Calculated properties

[vdW-DF-cx] SnGeS2 [Cmc2_1]: theoretical E_gap = 0.63 eV
[PBEsol] InAlAsP [Pmm2], +2% [100] uniaxial strain: theoretical E_gap = 0.84 eV